First-principles data

formula  system  theory  remark  piezoelectric tensor component e$_{33}$ [C/m2]  piezoelectric tensor component e$_{31}$ [C/m2]  piezoelectric tensor component e$_{15}$ [C/m2]  thin-film piezoelectric stress constant e31,f (clamped) [C/m2]
wurtzite AlN:Mg (12.5% of cation sites) with compensating N vacancies (4.17% of N sites)  zero pressure, one Al$_{42}$Mg$_6$N$_{46}$ SQS, single-domain state  DFT-PBEsol  not checked against measurements  1.78  -0.63  -0.38  -1.28
wurtzite AlN alloyed with In at 16.7% of cation sites, where In-containing and In-free basal cation planes alternate  σ = 0, Al$_{40}$In$_8$N$_{48}$ supercell, monodomain  DFT-HSE06  not checked against measurements  1.32  -0.57  -0.36  -0.96
yttrium-doped wurtzite GaN (33.3% of cation sites)  (0001) layer biaxially strained by +1%, one quasi-random Ga$_{32}$Y$_{16}$N$_{48}$ structure, one polar domain  r2SCAN+rVV10  not checked against measurements  2.04  -0.64  -0.31  -1.75
wz-GaN:Mg,Nb with 4.17% Mg and 2.08% Nb as percentages of all cation sites  zero pressure, one Ga$_{45}$Mg$_2$NbN$_{48}$ SQS, single-domain state  r2SCAN+rVV10  not checked against measurements  0.86  -0.44  -0.30  -0.67